Computed values

When CaTi2Pd9 [P4/mmm, no. 123] is calculated with r2SCAN meta-GGA (remark: metallic, and in good metals electrons carry most of the heat), the bulk/shear modulus ratio is 2.37, the longitudinal elastic wave velocity (vl) is 4.98 km s⁻¹, the shear wave velocity is 2.59 km s⁻¹, the mean acoustic wave velocity is 2.90 km s⁻¹, the Debye temperature TD is 346 K and the minimum lattice contribution to the thermal conductivity is 0.91 W/(m·K). We ran r2SCAN meta-GGA on Sc3MnCu2 [P4/mmm] (remark: metallic, and in good metals electrons carry most of the heat) and found that its bulk/shear modulus ratio is 1.73, its longitudinal elastic wave velocity (vl) is 5.38 km s⁻¹, its shear wave velocity is 3.07 km s⁻¹, its mean acoustic wave velocity is 3.42 km s⁻¹, its Debye temperature TD is 390 K and its minimum lattice contribution to the thermal conductivity is 0.94 W/(m·K). We ran r2SCAN meta-GGA on Mn2Se3 [C2/m] (remark: metallic, and in good metals electrons carry most of the heat) and found that its bulk/shear modulus ratio is 1.57, its longitudinal elastic wave velocity (vl) is 3.91 km s⁻¹, its shear wave velocity is 2.30 km s⁻¹, its mean acoustic wave velocity is 2.54 km s⁻¹, its Debye temperature TD is 272 K and its minimum lattice contribution to the thermal conductivity is 0.61 W/(m·K). We ran r2SCAN meta-GGA on MoCr2 [Fd-3m, no. 227] (remark: metallic, and in good metals electrons carry most of the heat) and found that its bulk/shear modulus ratio is 4.54, its longitudinal elastic wave velocity (vl) is 6.42 km s⁻¹, its shear wave velocity is 2.65 km s⁻¹, its mean acoustic wave velocity is 3.00 km s⁻¹, its Debye temperature TD is 380 K and its minimum lattice contribution to the thermal conductivity is 1.2 W/(m·K). When CuTaSe3 [Pnma] is calculated with r2SCAN meta-GGA, the bulk/shear modulus ratio is 1.80, the longitudinal elastic wave velocity (vl) is 3.29 km s⁻¹, the shear wave velocity is 1.86 km s⁻¹, the mean acoustic wave velocity is 2.07 km s⁻¹, the Debye temperature TD is 218 K and the minimum lattice contribution to the thermal conductivity is 0.49 W/(m·K). We ran r2SCAN meta-GGA on Sc2MgFeC [P4/mmm] (remark: metallic, and in good metals electrons carry most of the heat) and found that its bulk/shear modulus ratio is 1.34, its longitudinal elastic wave velocity (vl) is 7.18 km s⁻¹, its shear wave velocity is 4.39 km s⁻¹, its mean acoustic wave velocity is 4.85 km s⁻¹, its Debye temperature TD is 570 K and its minimum lattice contribution to the thermal conductivity is 1.4 W/(m·K). We ran r2SCAN meta-GGA on Y3MgZn [Cmcm, no. 63] (remark: metallic, and in good metals electrons carry most of the heat) and found that its bulk/shear modulus ratio is 1.76, its longitudinal elastic wave velocity (vl) is 4.40 km s⁻¹, its shear wave velocity is 2.50 km s⁻¹, its mean acoustic wave velocity is 2.78 km s⁻¹, its Debye temperature TD is 277 K and its minimum lattice contribution to the thermal conductivity is 0.58 W/(m·K). When ScMgCuGa [F-43m, no. 216] is calculated with r2SCAN meta-GGA (remark: metallic, and in good metals electrons carry most of the heat), the bulk/shear modulus ratio is 1.76, the longitudinal elastic wave velocity (vl) is 5.38 km s⁻¹, the shear wave velocity is 3.06 km s⁻¹, the mean acoustic wave velocity is 3.40 km s⁻¹, the Debye temperature TD is 394 K and the minimum lattice contribution to the thermal conductivity is 0.97 W/(m·K). We ran r2SCAN meta-GGA on CsV3O6(SeO3)2 [P6_3, no. 173] and found that its bulk/shear modulus ratio is 1.71, its longitudinal elastic wave velocity (vl) is 4.17 km s⁻¹, its shear wave velocity is 2.39 km s⁻¹, its mean acoustic wave velocity is 2.65 km s⁻¹, its Debye temperature TD is 325 K and its minimum lattice contribution to the thermal conductivity is 0.84 W/(m·K). We ran r2SCAN meta-GGA on TiCo4Ir [F-43m, no. 216] (remark: metallic, and in good metals electrons carry most of the heat) and found that its bulk/shear modulus ratio is 2.37, its longitudinal elastic wave velocity (vl) is 5.72 km s⁻¹, its shear wave velocity is 2.97 km s⁻¹, its mean acoustic wave velocity is 3.33 km s⁻¹, its Debye temperature TD is 432 K and its minimum lattice contribution to the thermal conductivity is 1.2 W/(m·K). We ran r2SCAN meta-GGA on Y5Sc4Ir4 [I4/m, no. 87] (remark: metallic, and in good metals electrons carry most of the heat) and found that its bulk/shear modulus ratio is 5.19, its longitudinal elastic wave velocity (vl) is 3.75 km s⁻¹, its shear wave velocity is 1.47 km s⁻¹, its mean acoustic wave velocity is 1.67 km s⁻¹, its Debye temperature TD is 175 K and its minimum lattice contribution to the thermal conductivity is 0.46 W/(m·K). We ran r2SCAN meta-GGA on Sr2Pt4CuGe3 [P-4m2] (remark: metallic, and in good metals electrons carry most of the heat) and found that its bulk/shear modulus ratio is 5.14, its longitudinal elastic wave velocity (vl) is 3.68 km s⁻¹, its shear wave velocity is 1.45 km s⁻¹, its mean acoustic wave velocity is 1.64 km s⁻¹, its Debye temperature TD is 182 K and its minimum lattice contribution to the thermal conductivity is 0.51 W/(m·K). We ran r2SCAN meta-GGA on CrMnB [Fddd, no. 70] (remark: metallic, and in good metals electrons carry most of the heat) and found that its bulk/shear modulus ratio is 1.13, its longitudinal elastic wave velocity (vl) is 8.14 km s⁻¹, its shear wave velocity is 5.19 km s⁻¹, its mean acoustic wave velocity is 5.70 km s⁻¹, its Debye temperature TD is 806 K and its minimum lattice contribution to the thermal conductivity is 2.3 W/(m·K). When LiSr3RuO6 [R-3c] is calculated with r2SCAN meta-GGA, the bulk/shear modulus ratio is 1.87, the longitudinal elastic wave velocity (vl) is 5.90 km s⁻¹, the shear wave velocity is 3.30 km s⁻¹, the mean acoustic wave velocity is 3.67 km s⁻¹, the Debye temperature TD is 459 K and the minimum lattice contribution to the thermal conductivity is 1.2 W/(m·K). We ran r2SCAN meta-GGA on Rh4AuIn5 [P4/mmm, no. 123] (remark: metallic, and in good metals electrons carry most of the heat) and found that its bulk/shear modulus ratio is 4.24, its longitudinal elastic wave velocity (vl) is 4.14 km s⁻¹, its shear wave velocity is 1.76 km s⁻¹, its mean acoustic wave velocity is 1.98 km s⁻¹, its Debye temperature TD is 229 K and its minimum lattice contribution to the thermal conductivity is 0.64 W/(m·K). When Mn2Pd6Pt [C2/m] is calculated with r2SCAN meta-GGA (remark: metallic, and in good metals electrons carry most of the heat), the bulk/shear modulus ratio is 2.95, the longitudinal elastic wave velocity (vl) is 4.60 km s⁻¹, the shear wave velocity is 2.22 km s⁻¹, the mean acoustic wave velocity is 2.49 km s⁻¹, the Debye temperature TD is 302 K and the minimum lattice contribution to the thermal conductivity is 0.83 W/(m·K). When SbSe [C2/m, no. 12] is calculated with r²SCAN+rVV10 (remark: metallic, and in good metals electrons carry most of the heat), the bulk/shear modulus ratio is 2.22, the longitudinal elastic wave velocity (vl) is 2.62 km s⁻¹, the shear wave velocity is 1.39 km s⁻¹, the mean acoustic wave velocity is 1.55 km s⁻¹, the Debye temperature TD is 149 K and the minimum lattice contribution to the thermal conductivity is 0.31 W/(m·K). When CaLa2PdO6 [P2_1/c, no. 14] is calculated with r2SCAN meta-GGA, the bulk/shear modulus ratio is 2.42, the longitudinal elastic wave velocity (vl) is 6.00 km s⁻¹, the shear wave velocity is 3.10 km s⁻¹, the mean acoustic wave velocity is 3.47 km s⁻¹, the Debye temperature TD is 432 K and the minimum lattice contribution to the thermal conductivity is 1.2 W/(m·K). We ran r2SCAN meta-GGA on InNb6S8 [P-3, no. 147] (remark: metallic, and in good metals electrons carry most of the heat) and found that its bulk/shear modulus ratio is 1.56, its longitudinal elastic wave velocity (vl) is 5.71 km s⁻¹, its shear wave velocity is 3.35 km s⁻¹, its mean acoustic wave velocity is 3.72 km s⁻¹, its Debye temperature TD is 420 K and its minimum lattice contribution to the thermal conductivity is 0.99 W/(m·K). When BiMgAuTe3 [P21/m] is calculated with r²SCAN+rVV10 (remark: metallic, and in good metals electrons carry most of the heat), the bulk/shear modulus ratio is 2.40, the longitudinal elastic wave velocity (vl) is 2.66 km s⁻¹, the shear wave velocity is 1.37 km s⁻¹, the mean acoustic wave velocity is 1.54 km s⁻¹, the Debye temperature TD is 148 K and the minimum lattice contribution to the thermal conductivity is 0.32 W/(m·K). When Ta5Cu4Ge4 [I4/m] is calculated with r2SCAN meta-GGA (remark: metallic, and in good metals electrons carry most of the heat), the bulk/shear modulus ratio is 2.11, the longitudinal elastic wave velocity (vl) is 5.05 km s⁻¹, the shear wave velocity is 2.72 km s⁻¹, the mean acoustic wave velocity is 3.04 km s⁻¹, the Debye temperature TD is 369 K and the minimum lattice contribution to the thermal conductivity is 0.97 W/(m·K). We ran r2SCAN meta-GGA on Mn3CrSe6 [R3, no. 146] (remark: metallic, and in good metals electrons carry most of the heat) and found that its bulk/shear modulus ratio is 2.57, its longitudinal elastic wave velocity (vl) is 4.48 km s⁻¹, its shear wave velocity is 2.27 km s⁻¹, its mean acoustic wave velocity is 2.54 km s⁻¹, its Debye temperature TD is 275 K and its minimum lattice contribution to the thermal conductivity is 0.66 W/(m·K). When Ag5As [Amm2, no. 38] is calculated with r2SCAN meta-GGA (remark: metallic, and in good metals electrons carry most of the heat), the bulk/shear modulus ratio is 5.01, the longitudinal elastic wave velocity (vl) is 3.58 km s⁻¹, the shear wave velocity is 1.42 km s⁻¹, the mean acoustic wave velocity is 1.61 km s⁻¹, the Debye temperature TD is 184 K and the minimum lattice contribution to the thermal conductivity is 0.53 W/(m·K). We ran r2SCAN meta-GGA on NbNiSi [Pnma] (remark: metallic, and in good metals electrons carry most of the heat) and found that its bulk/shear modulus ratio is 2.13, its longitudinal elastic wave velocity (vl) is 6.97 km s⁻¹, its shear wave velocity is 3.75 km s⁻¹, its mean acoustic wave velocity is 4.18 km s⁻¹, its Debye temperature TD is 524 K and its minimum lattice contribution to the thermal conductivity is 1.4 W/(m·K).